Simulation summary

LDA gives RbScF2BrCl [I4/mmm] a RbScF2Cl2–RbScF2Br2 mixing energy (P4/mmm endmembers as reference) of 5.585 meV/atom.